We ran ωB97X-D3(BJ) on gaseous SrI2⁻ (doublet, anion of: strontium diiodide) and found that its central atom–ligand distance d(Sr–I) is 3.011 Å and its I–Sr–I valence angle is 123 deg.